At the PBEsol on HSE06 geometries level, an O vacancy (charge 0; 2.8 Å into the amorphous HfSiO4 from the interface; nearest its centre are O at 1.2 Å, Hf at 2.0 Å and O at 2.7 Å) in a stack of HfSiO4/Si(001) (remark: atoms' shifts narrowly missed their lab check; one small model of the interface; includes a wider rearrangement of the stack; atoms move off their sites) shows an initial-state O 1s binding-energy shift caused by the defect (one atom 1.2 Å from the defect's centre) of -0.52 eV, an initial-state Hf 4f binding-energy shift caused by the defect (one atom 2.0 Å from the defect's centre) of -0.24 eV, an initial-state O 1s binding-energy shift caused by the defect (one atom 2.7 Å from the defect's centre, the lower in value of 2 sorts there) of -0.23 eV, an initial-state O 1s binding-energy shift caused by the defect (one atom 2.7 Å from the defect's centre, the higher in value of 2 sorts there) of -0.01 eV, an initial-state Hf 4f binding-energy shift caused by the defect (one atom 3.0 Å from the defect's centre) of -0.84 eV and an initial-state O 1s binding-energy shift caused by the defect (one atom 3.0 Å from the defect's centre) of 0.09 eV.
According to PBEsol on HSE06 geometries, an O vacancy with added 2 H (charge 0; 1.3 Å into the amorphous Al2O3 from the interface; nearest its centre are H at 0.8 Å, H at 1.2 Å and Al at 1.5 Å) in a stack of amorphous Al2O3 on amorphous SiO2 (remark: atoms' shifts narrowly missed their lab check; one small model of the interface) has an initial-state O 1s binding-energy shift caused by the defect (one atom 3.2 Å from the defect's centre, the higher in value of 2 sorts there) of 0.03 eV, an initial-state O 1s binding-energy shift caused by the defect (one atom 3.4 Å from the defect's centre) of 0.19 eV, an initial-state O 1s binding-energy shift caused by the defect (one atom 3.5 Å from the defect's centre, the lower in value of 2 sorts there) of 0.00 eV, an initial-state O 1s binding-energy shift caused by the defect (one atom 3.5 Å from the defect's centre, the higher in value of 2 sorts there) of 0.07 eV, an initial-state O 1s binding-energy shift caused by the defect (one atom 3.6 Å from the defect's centre) of -0.55 eV and an initial-state Al 2p binding-energy shift caused by the defect (one atom 3.8 Å from the defect's centre) of -0.26 eV.
According to PBEsol on HSE06 geometries, a Si dangling bond (backed by two O and one Si) with P in place of the Si (charge 0; 1.5 Å into the amorphous SiO2 from the interface; nearest its centre are P at 0.0 Å, O at 1.6 Å and O at 1.6 Å) in a stack of SiO2/Si0.75Ge0.25(110) strained to Si (remark: atoms' shifts narrowly missed their lab check; one small model of the interface) has an initial-state O 1s binding-energy shift caused by the defect (mean over 2 atoms 1.6 Å from the defect's centre) of 0.49 eV, an initial-state Si 2p binding-energy shift caused by the defect (one atom 2.3 Å from the defect's centre) of 0.13 eV, an initial-state Si 2p binding-energy shift caused by the defect (mean over 2 atoms 3.1 Å from the defect's centre) of 0.19 eV, an initial-state O 1s binding-energy shift caused by the defect (mean over 2 atoms 3.5 Å from the defect's centre) of -0.01 eV, an initial-state Si 2p binding-energy shift caused by the defect (mean over 2 atoms 3.6 Å from the defect's centre) of 0.01 eV and an initial-state O 1s binding-energy shift caused by the defect (one atom 3.7 Å from the defect's centre, the lower in value of 2 sorts there) of 0.00 eV.
According to PBEsol on HSE06 geometries, P on In's site (charge +2; 0.4 Å into the InP from the interface; nearest its centre are P at 0.0 Å, O at 1.5 Å and O at 1.5 Å) in a stack of overlayer of Al2O3 on (001)-oriented InP terminated by indium atoms (remark: atoms' shifts narrowly missed their lab check; one small model of the interface; includes a wider rearrangement of the stack; atoms move off their sites) has an initial-state O 1s binding-energy shift caused by the defect (one atom 3.8 Å from the defect's centre) of 0.77 eV, an initial-state P 2p binding-energy shift caused by the defect (one atom 4.0 Å from the defect's centre) of -0.22 eV, an initial-state O 1s binding-energy shift caused by the defect (one atom 4.1 Å from the defect's centre) of 1.38 eV and an initial-state O 1s binding-energy shift caused by the defect (one atom 4.2 Å from the defect's centre) of 0.20 eV.
According to PBEsol on r²SCAN geometries, Si on Hf's site (3.2 Å into the monoclinic HfO2(010) from the electrode's outer plane; nearest its centre are Si at 0.0 Å, O at 1.7 Å and O at 1.7 Å) in a stack of monoclinic HfO2(010) between Pt(111) electrodes (remark: atoms' shifts narrowly missed their lab check; one small model of the interface; atoms move off their sites) has an initial-state O 1s binding-energy shift caused by the defect (one atom 1.7 Å from the defect's centre, the 3rd highest in value of 3 sorts there) of 0.03 eV, an initial-state O 1s binding-energy shift caused by the defect (one atom 1.7 Å from the defect's centre, the 2nd highest in value of 3 sorts there) of 0.30 eV, an initial-state O 1s binding-energy shift caused by the defect (one atom 1.7 Å from the defect's centre, the highest in value of 3 sorts there) of 0.54 eV, an initial-state O 1s binding-energy shift caused by the defect (one atom 1.8 Å from the defect's centre, the lower in value of 2 sorts there) of 0.43 eV, an initial-state O 1s binding-energy shift caused by the defect (one atom 1.8 Å from the defect's centre, the higher in value of 2 sorts there) of 1.08 eV and an initial-state Hf 4f binding-energy shift caused by the defect (one atom 3.0 Å from the defect's centre) of 0.23 eV.
At the PBEsol on HSE06 geometries level, an O vacancy with added N (charge +4; spin moment 1 μB; 3.4 Å into the amorphous InGaZnO4 from the interface; nearest its centre are N at 0.0 Å, O at 1.3 Å and O at 1.3 Å) in a stack of amorphous Al2O3 on amorphous InGaZnO4 (remark: atoms' shifts narrowly missed their lab check; one small model of the interface; includes a wider rearrangement of the stack; an unsure alignment; atoms move off their sites; the defect has rebonded away from its first site) shows an initial-state O 1s binding-energy shift caused by the defect (one atom 3.6 Å from the defect's centre) of 0.55 eV, an initial-state In 3d binding-energy shift caused by the defect (one atom 3.7 Å from the defect's centre, the lower in value of 2 sorts there) of 0.52 eV, an initial-state In 3d binding-energy shift caused by the defect (one atom 3.7 Å from the defect's centre, the higher in value of 2 sorts there) of 0.84 eV and an initial-state O 1s binding-energy shift caused by the defect (one atom 3.7 Å from the defect's centre) of 1.18 eV.
According to PBEsol on HSE06 geometries, interstitial H (charge +1; 1.0 Å into the amorphous GeO2 from the interface; nearest its centre are H at 0.0 Å, O at 1.0 Å and O at 1.5 Å) in a stack of GeO2/Ge(001) (remark: atoms' shifts narrowly missed their lab check; one small model of the interface) has an initial-state O 1s binding-energy shift caused by the defect (one atom 1.0 Å from the defect's centre) of 1.87 eV, an initial-state O 1s binding-energy shift caused by the defect (one atom 1.5 Å from the defect's centre) of 0.92 eV, an initial-state Ge 2p binding-energy shift caused by the defect (one atom 2.3 Å from the defect's centre) of 0.96 eV, an initial-state Ge 2p binding-energy shift caused by the defect (one atom 2.4 Å from the defect's centre) of 0.68 eV, an initial-state Ge 2p binding-energy shift caused by the defect (one atom 2.6 Å from the defect's centre) of 0.69 eV and an initial-state O 1s binding-energy shift caused by the defect (one atom 2.7 Å from the defect's centre) of 0.72 eV.
At the PBEsol on HSE06 geometries level, an O vacancy with added 2 H (charge +2; 1.1 Å into the amorphous SiO2 from the interface; nearest its centre are H at 1.3 Å, In at 1.4 Å and O at 1.6 Å) in a stack of amorphous SiO2 on amorphous InGaZnO4 (model 2) (remark: atoms' shifts narrowly missed their lab check; one small model of the interface) shows an initial-state O 1s binding-energy shift caused by the defect (one atom 5.0 Å from the defect's centre) of 0.65 eV.
At the PBEsol on HSE06 geometries level, an O vacancy with added H (charge 0; spin moment 1 μB; 0.7 Å into the orthorhombic Hf0.5Zr0.5O2 from the interface; nearest its centre are H at 0.0 Å, Hf at 2.0 Å and Zr at 2.0 Å) in a stack of orthorhombic Hf0.5Zr0.5O2(100) on amorphous SiO2 (remark: atoms' shifts narrowly missed their lab check; one small model of the interface; the alloy is an ordered stand-in) shows an initial-state O 1s binding-energy shift caused by the defect (one atom 2.9 Å from the defect's centre, the lower in value of 2 sorts there) of 0.01 eV, an initial-state O 1s binding-energy shift caused by the defect (one atom 2.9 Å from the defect's centre, the higher in value of 2 sorts there) of 0.07 eV, an initial-state Si 2p binding-energy shift caused by the defect (one atom 3.0 Å from the defect's centre, the lower in value of 2 sorts there) of 0.07 eV, an initial-state Si 2p binding-energy shift caused by the defect (one atom 3.0 Å from the defect's centre, the higher in value of 2 sorts there) of 0.15 eV, an initial-state O 1s binding-energy shift caused by the defect (mean over 2 atoms 3.1 Å from the defect's centre, the lower in value of 2 sorts there) of 0.12 eV and an initial-state O 1s binding-energy shift caused by the defect (one atom 3.1 Å from the defect's centre, the higher in value of 2 sorts there) of 0.20 eV.
According to PBEsol on HSE06 geometries, an O vacancy (charge +2; 0.3 Å into the amorphous ZrO2 from the interface; nearest its centre are O at 1.5 Å, Zr at 2.0 Å and Si at 2.1 Å) in a stack of amorphous ZrO2 on amorphous SiO2 (remark: atoms' shifts narrowly missed their lab check; one small model of the interface; includes a wider rearrangement of the stack; atoms move off their sites) has an initial-state O 1s binding-energy shift caused by the defect (one atom 3.4 Å from the defect's centre) of 0.16 eV, an initial-state O 1s binding-energy shift caused by the defect (one atom 3.5 Å from the defect's centre) of 1.21 eV, an initial-state Zr 3d binding-energy shift caused by the defect (one atom 3.6 Å from the defect's centre) of 0.24 eV, an initial-state O 1s binding-energy shift caused by the defect (one atom 3.6 Å from the defect's centre) of 0.55 eV and an initial-state Zr 3d binding-energy shift caused by the defect (one atom 3.8 Å from the defect's centre) of 0.32 eV.
According to PBEsol on r²SCAN geometries, Si on Mo's site (0.4 Å into the electrode from the electrode's outer plane; nearest its centre are Si at 0.0 Å, Mo at 2.5 Å and Mo at 2.5 Å) in a stack of monoclinic HfO2(010) sandwiched between Mo(110) electrodes with 5.6 additional O atoms/nm² (remark: atoms' shifts narrowly missed their lab check; one small model of the interface; includes a wider rearrangement of the stack) has an initial-state O 1s binding-energy shift caused by the defect (one atom 2.9 Å from the defect's centre) of -0.31 eV, an initial-state Mo 3d binding-energy shift caused by the defect (one atom 3.1 Å from the defect's centre, the lower in value of 2 sorts there) of -0.15 eV, an initial-state Mo 3d binding-energy shift caused by the defect (one atom 3.1 Å from the defect's centre, the higher in value of 2 sorts there) of -0.05 eV, an initial-state Mo 3d binding-energy shift caused by the defect (one atom 3.3 Å from the defect's centre) of 0.13 eV, an initial-state O 1s binding-energy shift caused by the defect (one atom 3.4 Å from the defect's centre) of -0.86 eV and an initial-state O 1s binding-energy shift caused by the defect (one atom 3.5 Å from the defect's centre) of -0.01 eV.
According to PBEsol on HSE06 geometries, an O vacancy (charge 0; 2.7 Å into the amorphous Al2O3 from the interface at the Ga face (0001) of Al0.25Ga0.75N; nearest its centre are Al at 1.5 Å, Al at 1.7 Å and Al at 1.9 Å) in a stack of Al2O3/Al0.25Ga0.75N(0001) stack (remark: atoms' shifts narrowly missed their lab check; one small model of the interface; the glass has partly ordered; atoms move off their sites) has an initial-state O 1s binding-energy shift caused by the defect (one atom 2.6 Å from the defect's centre) of -0.27 eV, an initial-state O 1s binding-energy shift caused by the defect (one atom 2.7 Å from the defect's centre) of 0.60 eV, an initial-state O 1s binding-energy shift caused by the defect (one atom 2.8 Å from the defect's centre) of 0.22 eV, an initial-state Al 2p binding-energy shift caused by the defect (one atom 3.0 Å from the defect's centre) of -0.07 eV, an initial-state O 1s binding-energy shift caused by the defect (one atom 3.0 Å from the defect's centre) of -0.24 eV and an initial-state O 1s binding-energy shift caused by the defect (one atom 3.1 Å from the defect's centre) of -0.12 eV.
At the PBEsol on HSE06+D3(BJ) geometries level, an O dangling bond (backed by one Hf) (charge +1; 0.3 Å into the amorphous HfO2 from the interface; nearest its centre are O at 0.0 Å, Se at 1.7 Å and Hf at 2.1 Å) in a stack of non-crystalline HfO2 on top of a single WSe2 monolayer (remark: atoms' shifts narrowly missed their lab check; one small model of the interface; includes a wider rearrangement of the stack; atoms move off their sites) shows an initial-state O 1s binding-energy shift caused by the defect (one atom 0.0 Å from the defect's centre) of 1.80 eV, an initial-state Se 3d binding-energy shift caused by the defect (one atom 1.7 Å from the defect's centre) of 2.07 eV, an initial-state Hf 4f binding-energy shift caused by the defect (one atom 2.1 Å from the defect's centre) of 0.99 eV, an initial-state O 1s binding-energy shift caused by the defect (mean over 2 atoms 2.9 Å from the defect's centre) of 0.21 eV, an initial-state O 1s binding-energy shift caused by the defect (one atom 3.0 Å from the defect's centre) of 0.34 eV and an initial-state O 1s binding-energy shift caused by the defect (one atom 3.4 Å from the defect's centre) of 0.25 eV.
According to PBEsol on HSE06 geometries, a regular C-C bond with added F (charge +1; 0.2 Å into the 4H-SiC from the interface at the Si face (0001) of 4H-SiC; nearest its centre are C at 1.0 Å, C at 1.6 Å and C at 1.9 Å) in a stack of SiO2/4H-SiC (polar faces, model 4) (remark: atoms' shifts narrowly missed their lab check; one small model of the interface; the passivant doesn't stay bonded at the defect; a bond of the stack has broken; the named bond stays whole, and another breaks) has an initial-state O 1s binding-energy shift caused by the defect (one atom 3.5 Å from the defect's centre) of 0.34 eV, an initial-state O 1s binding-energy shift caused by the defect (one atom 3.6 Å from the defect's centre, the lower in value of 2 sorts there) of 0.14 eV, an initial-state O 1s binding-energy shift caused by the defect (one atom 3.6 Å from the defect's centre, the higher in value of 2 sorts there) of 0.41 eV, an initial-state C 1s binding-energy shift caused by the defect (one atom 3.7 Å from the defect's centre) of 0.57 eV, an initial-state Si 2p binding-energy shift caused by the defect (one atom 3.7 Å from the defect's centre) of 0.80 eV and an initial-state O 1s binding-energy shift caused by the defect (one atom 4.0 Å from the defect's centre) of 0.15 eV.
At the PBEsol on HSE06+D3(BJ) geometries level, an O vacancy (charge 0; 7.6 Å into the amorphous SiO2 from the interface; nearest its centre are Si at 1.4 Å, Si at 1.4 Å and O at 2.3 Å) in a stack of amorphous SiO2 on monolayer MoS2 (remark: atoms' shifts narrowly missed their lab check; one small model of the interface) shows an initial-state O 1s binding-energy shift caused by the defect (one atom 2.7 Å from the defect's centre) of -0.07 eV, an initial-state Si 2p binding-energy shift caused by the defect (one atom 3.0 Å from the defect's centre) of 0.06 eV, an initial-state O 1s binding-energy shift caused by the defect (mean over 2 atoms 3.1 Å from the defect's centre) of 0.11 eV, an initial-state Si 2p binding-energy shift caused by the defect (one atom 3.3 Å from the defect's centre) of 0.00 eV, an initial-state O 1s binding-energy shift caused by the defect (one atom 3.7 Å from the defect's centre) of -0.07 eV and an initial-state Si 2p binding-energy shift caused by the defect (one atom 3.8 Å from the defect's centre) of 0.02 eV.
According to PBEsol on r²SCAN geometries, N on O's site (1.0 Å outside the electrode's outer plane; nearest its centre are N at 0.0 Å, Al at 1.9 Å and Mo at 2.0 Å) in a stack of Mo(110)/amorphous Al2O3/Mo(110) with an excess of 6.2 O atoms nm⁻² (remark: atoms' shifts narrowly missed their lab check; one small model of the interface; the stack has a lower, rebuilt form; includes a wider rearrangement of the stack; atoms move off their sites) has an initial-state O 1s binding-energy shift caused by the defect (one atom 2.6 Å from the defect's centre, the higher in value of 2 sorts there) of -0.15 eV, an initial-state O 1s binding-energy shift caused by the defect (one atom 2.8 Å from the defect's centre) of -0.08 eV, an initial-state Al 2p binding-energy shift caused by the defect (one atom 2.9 Å from the defect's centre) of -0.03 eV, an initial-state Mo 3d binding-energy shift caused by the defect (one atom 3.1 Å from the defect's centre) of -0.24 eV, an initial-state Mo 3d binding-energy shift caused by the defect (one atom 3.3 Å from the defect's centre) of 0.01 eV and an initial-state O 1s binding-energy shift caused by the defect (one atom 3.5 Å from the defect's centre, the lower in value of 2 sorts there) of -0.29 eV.
According to PBEsol on HSE06 geometries, Y on Hf's site (charge +1; 1.0 Å into the monoclinic HfO2 from the interface; nearest its centre are Y at 0.0 Å, O at 2.1 Å and O at 2.2 Å) in a stack of monoclinic HfO2(001) on amorphous SiO2 (remark: atoms' shifts narrowly missed their lab check; one small model of the interface) has an initial-state O 1s binding-energy shift caused by the defect (one atom 2.1 Å from the defect's centre) of -0.39 eV, an initial-state O 1s binding-energy shift caused by the defect (one atom 2.2 Å from the defect's centre) of 0.02 eV, an initial-state O 1s binding-energy shift caused by the defect (one atom 2.3 Å from the defect's centre, the lower in value of 2 sorts there) of 0.06 eV, an initial-state O 1s binding-energy shift caused by the defect (one atom 2.3 Å from the defect's centre, the higher in value of 2 sorts there) of 0.13 eV, an initial-state O 1s binding-energy shift caused by the defect (one atom 2.4 Å from the defect's centre, the lower in value of 2 sorts there) of 0.25 eV and an initial-state O 1s binding-energy shift caused by the defect (one atom 2.4 Å from the defect's centre, the higher in value of 2 sorts there) of 2.92 eV.
At the PBEsol on r²SCAN geometries level, an O vacancy (2.0 Å into the monoclinic ZrO2(010) from the electrode's outer plane; nearest its centre are Zr at 1.9 Å, Zr at 2.0 Å and Ti at 2.1 Å) in a stack of monoclinic ZrO2(010) between TiN(001) electrodes (remark: atoms' shifts narrowly missed their lab check; one small model of the interface; the stack has a lower, rebuilt form; the stack's own moments are left out) shows an initial-state O 1s binding-energy shift caused by the defect (mean over 2 atoms 2.9 Å from the defect's centre) of 0.08 eV, an initial-state N 1s binding-energy shift caused by the defect (one atom 2.9 Å from the defect's centre) of 0.00 eV, an initial-state O 1s binding-energy shift caused by the defect (one atom 3.0 Å from the defect's centre) of 0.10 eV, an initial-state N 1s binding-energy shift caused by the defect (mean over 2 atoms 3.0 Å from the defect's centre) of 0.06 eV, an initial-state O 1s binding-energy shift caused by the defect (one atom 3.2 Å from the defect's centre) of 0.05 eV and an initial-state Ti 2p binding-energy shift caused by the defect (one atom 3.5 Å from the defect's centre) of 0.02 eV.
According to PBEsol on HSE06 geometries, an O vacancy (charge +2; 3.7 Å into the amorphous HfO2 from the interface; nearest its centre are O at 1.3 Å, Hf at 2.0 Å and O at 2.1 Å) in a stack of a-HfO2 on a-InGaZnO4 (remark: atoms' shifts narrowly missed their lab check; one small model of the interface; includes a wider rearrangement of the stack) has an initial-state O 1s binding-energy shift caused by the defect (one atom 1.3 Å from the defect's centre) of 0.60 eV, an initial-state Hf 4f binding-energy shift caused by the defect (one atom 2.0 Å from the defect's centre) of 0.66 eV, an initial-state O 1s binding-energy shift caused by the defect (one atom 2.1 Å from the defect's centre) of 0.34 eV, an initial-state Hf 4f binding-energy shift caused by the defect (one atom 2.3 Å from the defect's centre) of 0.16 eV, an initial-state O 1s binding-energy shift caused by the defect (one atom 2.3 Å from the defect's centre) of 0.25 eV and an initial-state O 1s binding-energy shift caused by the defect (one atom 2.4 Å from the defect's centre, the lower in value of 2 sorts there) of 0.13 eV.